Computed values

Q: What does r2SCAN+U give for LiNi2FeO4 [I4/mmm]?
A: The average linear thermal expansion coefficient at 300 K from r2SCAN+U in the full quasi-harmonic approximation is 11.7 ppm/°C and the fraction of the positive contribution to thermal expansion canceled by modes with negative Grüneisen parameters at 300 K (r2SCAN+U) is 0.0 %.